{"compound": "Ti4ZnCoN2 (titanium zinc cobalt nitride)", "space_group": "Amm2", "system": "(010) plane strained biaxially by -2.4%", "method": "HISS", "density of electronic states g(E) within roughly 0.2 eV on either side of the Fermi level [states/eV per atom]": 0.387, "strain energy per atom [meV per atom]": 20.47, "mean in-plane stress (negative in compression) [GPa]": -12.40}